## monoclinic ZrO2 (P21/c), Ta on Zr's site next to interstitial O, charge 0, spin 1/2, about C1 symmetry, nucleus: Zr with 8 O at 2.05 to 2.39 Å, 2.19 Å from the atom with the most spin
r2SCAN on HSE06 geometries results
remark: this charge is never the stable one; the isotropic part lacks core polarization; in a test radical the isotropic part was over 25% off the all-electron value
axial hyperfine parameter b of ⁹¹Zr (defined by A∥ = a + 2b): 0.47 MHz